First-principles data

Calculations on the reaction O-H* + RuCp2 → O-Ru(C5H5)* + CpH (RuCp2 = bis(cyclopentadienyl)ruthenium) at a full inhibitor layer of bis(dimethylamino)dimethylsilane (bound by SiMe2(NMe2)2 + H* → SiC4H12N* + C2H7N; 2.1 per nm²), less one molecule per cell, on amorphous SiO₂ film surface with an areal OH density of 4.1/nm² (10 Pa gas pressure, 1.45 nm² cell) with transition-state theory on ωB97M-V//r²SCAN+rVV10 (remark: not checked against measurements; one patch of a glass that a learned potential made; the reference layer relaxed to a lower form; the slab has a lower form; with estimated vibrations) yield a log10 of the net rate per site in s⁻¹, ignoring competing reactions (150 °C) of -22.2, a log10 of the net rate per site in s⁻¹, ignoring competing reactions (250 °C) of -18.1 and a log10 of the net rate per site in s⁻¹, ignoring competing reactions (350 °C) of -15.3.

Calculations on a free-standing (111) film of 8 cation layers cut from non-polar orthorhombic (Pbcn) HfO2 (indexed on a 4.9 × 5.7 × 5.2 Å cell, bare) with r²SCAN+rVV10 (remark: not checked against measurements) yield a spacing between cation layers 1 and 2 (counted from the surface, mean of both faces) of 3.019 Å, a spacing between cation layers 2 and 3 (counted from the surface, mean of both faces) of 3.032 Å, a spacing between cation layers 3 and 4 (counted from the surface, mean of both faces) of 3.026 Å and a spacing between cation layers 4 and 5 (counted from the surface, mean of both faces) of 3.027 Å.

Calculations on a Ta atom (bonded to 5 N, and to O of the surface) of intact adsorbed Ta(NMe2)5 on Si(100)-(2×1), with one OH and one H on each dimer, and every OH on the same side of the row (coverage 0.85 per nm²) with PBEsol ΔSCF on r²SCAN+rVV10 geometries (remark: its lab check passed, but had no case like this; its calibration, in a metal, may not carry over; less sure for a transition metal in a compound) yield a core-level Ta 4f7/2 binding energy (from the vacuum level of the adsorbate-free surface, calibrated to one measured line) of 28.44 eV.

With r²SCAN, we obtain for an O atom (bonded to 3 In and 1 Ga; 3.82 Å from the defect) at interstitial H (charge +1; as a hydroxyl; nearest metals Zn at 2.2 Å, Ga at 2.3 Å, In at 2.4 Å, In at 2.6 Å and Zn at 2.7 Å) in InGaZnO₄ with an amorphous structure (remark: not checked against measurements; a learned potential made the glass; without the cell's charged background, about 0.2 eV higher per unit of positive charge; with the core hole its sign may differ) an initial-state O 1s binding-energy shift (relative to its element's mean in the defect-free film) of 0.10 eV and an initial-state O 1s binding-energy shift (relative to the same atom without the defect) of 0.11 eV.

Calculations on a Ga atom (bonded to 4 O; 2.71 Å from the defect) at interstitial H (charge +1; as a hydroxyl; nearest metals Ga at 2.2 Å, Zn at 2.4 Å, Zn at 2.5 Å, Zn at 2.6 Å and Ga at 2.7 Å) in amorphous Ga-Zn-O with Ga:Zn = 1:1 with r²SCAN (remark: not checked against measurements; a learned potential made the glass; without the cell's charged background, about 0.2 eV higher per unit of positive charge; with the core hole its sign may differ) yield an initial-state Ga 1s binding-energy shift (relative to its element's mean in the defect-free film) of 0.21 eV and an initial-state Ga 1s binding-energy shift (relative to the same atom without the defect) of 0.17 eV.

With r²SCAN, we obtain for a-Al₂O₃/a-InGaZnO₄ interface with a nearby oxygen vacancy (2.0 Å into the amorphous Al2O3 from interface 2, total charge +2, reaction: H in the O vacancy + H on a nearby anion → the vacancy + H2) (remark: one path at one site in one model; may include a change elsewhere in the stack; an end point may not be fully relaxed; the reactants have a lower arrangement; only H's modes are counted, with one too many at the saddle; not checked against measurements) a zero-point correction to the forward barrier (with hydrogen) of -0.071 eV, a zero-point correction to the forward barrier (with deuterium) of -0.050 eV, a zero-point correction to the reverse barrier (with hydrogen) of 0.049 eV, a zero-point correction to the reverse barrier (with deuterium) of 0.035 eV, a zero-point correction to the reaction energy (with hydrogen) of -0.120 eV and a zero-point correction to the reaction energy (with deuterium) of -0.085 eV.

With r²SCAN with HSE06 band edges, we obtain for interstitial C in wurtzite AlN (P63mc) (in the growth that favours it most, with chemical potentials relative to the elements of 0 eV for C) (remark: a lower state may be missing; not checked against measurements) a formation energy with Fermi level at valence band top (charge +2) of 1.83 eV, a formation energy with Fermi level at valence band top (charge +1) of 3.88 eV, a formation energy with Fermi level at valence band top (charge 0) of 6.75 eV, a formation energy with Fermi level at valence band top (charge -1) of 10.62 eV, a formation energy with Fermi level at valence band top (charge -2) of 15.02 eV and a formation energy with Fermi level in mid gap of 6.68 eV.

Calculations on the gas-phase dissociation AlEtCl⁺ → AlCl⁺ + C2H5 with ωB97M-V//ωB97X-D3(BJ) (remark: not checked against measurements) yield a dissociation energy at 0 K of 3.65 eV.

With HSE06, we obtain for an O atom (bonded to 2 Al at 1.93 to 1.98 Å and 2 In at 2.14 to 2.17 Å; at the interface) in a stack of In₂O₃(001) (bixbyite, Ia-3) with an amorphous Al₂O₃ overlayer (remark: one small model of the interface) an intrinsic-atomic-orbital (IAO) charge of O (ground state) of -0.83 e.

Calculations on the reaction 1/2 H2(g) → H(surface) on H adsorbed on clean diamond C(100)-2×1 with unbuckled dimers, 7.9 atoms/nm² (1.01 nm^2 surface supercell) with HSE06//r²SCAN+rVV10 (remark: r2SCAN+rVV10 missed its lab check on metals; r2SCAN+rVV10's magnetism here may be an artefact) yield a mean reaction energy (from zero up to this coverage) of -2.11 eV and a mean reaction energy (from 4.0 per nm² up to this coverage) of -2.10 eV.

Calculations on interstitial Cl in amorphous In-Ga-Zn oxide (In:Ga:Zn = 2:1:2) (at a site where it rests at charge -1 as a chloride ion, with Cl bonded to Zn at 2.57 Å, In at 2.58 Å, Fermi level at the conduction band minimum, against ½Cl2) with HSE06 (relaxed in HSE06) (remark: a learned potential made the glass; not checked against measurements; one site in one model) yield a formation energy (charge -1) of -1.30 eV.

Calculations on an N atom (bonded to H and 2 C) of intact adsorbed pyrrole on clean Si-Co-Si trilayer-terminated CoSi₂(111) (at a coverage of 0.91/nm²) with RPBE ΔSCF on r²SCAN+rVV10 geometries (remark: its lab check passed, but had no case like this) yield a core-level N 1s binding energy (from the Fermi level, calibrated to one measured line) of 399.85 eV.

Calculations on B on the Se site in α-GeSe (Pnma) with HSE06 (remark: this charge state isn't settled) yield a distance from the B atom to its nearest neighbour, Ge (charge -3) of 2.06 Å and a displacement of the B atom from the lattice site (charge -3) of 0.30 Å.

With LDA, we obtain for yttrium-doped wurtzite Al₀.₆₇Sc₀.₃₃N (8.33% of cation sites) ((0001) film, -1% biaxial strain, one Al₂₈Sc₁₆Y₄N₄₈ SQS) (remark: the same calculation in r2SCAN+rVV10 missed its lab check) an electromechanical coupling kt² of 21.2 %.

With HSE06, we obtain for Mn on Ge's site in diamond-cubic Ge (Fd-3m) (net spin 4 μB at charge -1 and 5 μB at charge -2) (remark: such barriers missed their lab check, and real ones can be far lower) a classical capture barrier from the configuration-coordinate curves (electron capture at charge -1) of 0.41 eV, a Marcus capture barrier (electron capture at charge -1) of 0.55 eV and a Marcus capture barrier (hole capture at charge -2) of 0.45 eV.

With HSE06, we obtain for a Si dangling bond (backed by three Si, a centre of the Pb family) near the interface of HfO₂ on SiO₂ on Si(110) (0.9 Å beneath the top (110) surface of Si in contact with SiO₂, interface 1) (remark: one site in one model; one charge is only metastable; this method failed its lab check) a transition level above valence band of Si (0/-1) of 1.26 eV, a transition level below conduction band of Si (0/-1) of -0.13 eV, a transition level above valence band of amorphous SiO2 (0/-1) of 4.80 eV, a transition level below conduction band of amorphous SiO2 (0/-1) of 2.67 eV, a transition level above valence band of amorphous HfO2 (0/-1) of 4.11 eV and a transition level below conduction band of amorphous HfO2 (0/-1) of 1.44 eV.

Calculations on KHg₂ (Imma) (r²SCAN geometry, a < b < c setting) with LAK + Boltzmann transport with a constant mean free path (remark: not checked against measurements) yield a transverse orbital magnetoresistance Δρ/ρ (averaged over three axes, with field times mean free path at 100 T nm) of 1.8 %, a transverse orbital magnetoresistance Δρ/ρ (averaged over three axes, with field times mean free path at 1000 T nm) of 38 %, a longitudinal orbital magnetoresistance Δρ/ρ (averaged over three axes, with field times mean free path at 100 T nm) of 1.6 % and a longitudinal orbital magnetoresistance Δρ/ρ (averaged over three axes, with field times mean free path at 1000 T nm) of 24 %.

Calculations on NbPd₂ (Immm) (r²SCAN geometry, a < b < c setting) with r²SCAN yield a ballistic conductance per area (across the (111) plane) of 1.01 ×10¹⁵ S/m².

Calculations on Ga-doped rutile TiO₂ with 2 Ga replacing Ti and 1 O vacancy per 8 formula units (most stable arrangement found, (110)-oriented film, +2% in-plane biaxial strain, P1 symmetry, axes of the ideal rutile cell, a ≤ b) with r²SCAN+rVV10 (remark: not checked against measurements; for one orientation of the dopants; the cell is polar, so this may be a frozen ferroelectric's response; undoped rutile TiO2 comes out much too soft; includes local shifts around the defects) yield an ionic polarization from formal charges of 14.1 μC/cm².

With HISS, we obtain for a •N≡Ga3 center near the Si₃N₄ interface with polar GaN surfaces (in the GaN, 1.0 Å away from interface 2 with Si₃N₄, nitrogen face (000-1)) (remark: one site in one model; the same calculation in HSE06 failed its lab check on Si and SiC) a transition level above valence band of GaN (0/-1) of 1.78 eV.

Calculations on ZrO₂:Ce (Pca2₁, Ce on 12.5% of cation sites) (unstressed, one Zr₂₈Ce₄O₆₄ SQS, +P to −P along the lowest unconstrained path located, 32 f.u. switched) with r²SCAN+rVV10 (remark: not checked against measurements) yield a switching barrier of 22.0 meV per formula unit.

Calculations on the V_Sc–P complex in Al₃Sc (Pm-3m) (phosphorus with 8 Al and 1 Sc in its coordination shell) with r²SCAN+rVV10 on rescaled r²SCAN geometries (remark: not checked against measurements) yield a binding energy of interstitial P to the vacancy (positive if they attract, without zero-point energy) of 1.39 eV and a binding energy of interstitial P to the vacancy (positive if they attract, with zero-point energy from r2SCAN) of 1.39 eV.

Calculations on thermal ALD of TiAl on Al-terminated γ-TiAl(110) from Ti(C6H6)2, then Al(C2H5)3 (doses: 10 Pa for 2 s then 100 Pa for 10 s, with 5 s purges) with a mean-field microkinetic model on rev-vdW-DF2 (worse than guessing on published processes) (remark: this model missed its lab check; the model has no sink for the precursor's carbon, so any that stays limits growth; saturation is unsure, as dense layers rebuild the surface; no growth of TiAl, with solid TiC favoured; that may be false, as this functional puts deposition too far uphill; not yet steady) yield a net Al growth per cycle (200 °C) of 0.015 atoms/nm², a net Ti growth per cycle (200 °C) of 0.00 atoms/nm², a net Al growth per cycle (300 °C) of 0.015 atoms/nm² and a net Ti growth per cycle (300 °C) of 0.00 atoms/nm².

With PBE0-D3(BJ)//ωB97X-D3(BJ) (ωB97X-V for some structures), we obtain for the gas-phase reaction MoOF4 + Si(OH)(OSiH3)3 → Mo(OSi(OSiH3)3)(OH)F4 (second reactant: a molecular model of a lone silanol; surface modeled: silica) (remark: not checked against measurements) an activation enthalpy at 298 K (from separated reactants, singlet path) of 76.4 kJ/mol.